Calculations on a cobalt dopant on a cadmium site (Co_{Cd}) in chalcopyrite cadmium tin diarsenide (1 out of 8) with DFT-r2SCAN yield a ΔE_sub of 1.57 eV.
With r²SCAN+SOC, we obtain for a titanium dopant on a zirconium site (Ti_{Zr}) (8-fold site) in Pb₃Zr₅ (P6₃/mcm, hexagonal) (1 out of 20) (remark: doubtful: it includes the strain energy of another functional's geometry) a ΔE_sub of 0.29 eV.
With SevenNet-0 (machine-learned potential), we obtain for a silicon dopant on a gallium site (Si_{Ga}) (5-fold site) in Ga₃K (F222, orthorhombic) (1 out of 18) a ΔE_sub of 0.33 eV.
With r²SCAN+rVV10, we obtain for a phosphorus dopant on a cadmium site (P_{Cd}) in ilmenite cadmium metastannate (R-3, rhombohedral) (1 out of 8) a ΔE_sub of 2.29 eV.
With DFT-HSE06, we obtain for Cd substituting for Mg (6-fold site) in Mg2Mo3O8 (P63mc) (1 in 4) (remark: doubtful: it includes the strain energy of another functional's geometry) a ΔE_sub of 3.52 eV.
With DFT-HSE06, we obtain for a manganese dopant on a tantalum site (Mn_{Ta}) in MoWNbTa (Cmm2, orthorhombic) (1 out of 9) (remark: doubtful) a ΔE_sub of 1.89 eV.
With DFT-r2SCAN, we obtain for a cobalt dopant on a manganese site (Co_{Mn}) in Ni₃Mn (P6₃/mmc, hexagonal) (1 out of 6) a ΔE_sub of 0.55 eV.
With DFT-r2SCAN, we obtain for Rh substituting for Al (6-fold site) in θ-Al2O3 (C2/m) (1 in 24) a ΔE_sub of 6.38 eV.
With DFT-r2SCAN, we obtain for Cd substituting for Sc in ScIn2AlN4 (Amm2) (1 in 4) a ΔE_sub of 6.06 eV.
Calculations on a gallium dopant on a tin site (Ga_{Sn}) in TlSnCl₃ (thallium trichlorostannate) (R-3, rhombohedral) (1 out of 6) with DFT (LDA) (remark: doubtful: it includes the strain energy of another functional's geometry) yield a ΔE_sub of 1.06 eV.
With DFT-HSE06, we obtain for a phosphorus dopant on a sulfur site (P_{S}) in NbCu₃S₂Te₂ (Cmm2, orthorhombic) (1 out of 8) a ΔE_sub of 2.08 eV.
With N12, we obtain for a gallium dopant on a nickel site (Ga_{Ni}) in NiC₄N₆ (Ni(dca)2) (P4₂/mnm, tetragonal) (1 out of 4) (remark: doubtful: it includes the strain energy of another functional's geometry) a ΔE_sub of -1.77 eV.